Simulation summary

We ran HSE06 with spin–orbit coupling on conduction electrons in monazite-type calcium selenate and found that its maximum S²σ/τ at 300 K is 3.0 ×10¹⁰ W/(m K² s), its maximum S²σ/τ at 600 K is 8.1 ×10¹⁰ W/(m K² s) and its maximum S²σ/τ at 900 K is 14 ×10¹⁰ W/(m K² s).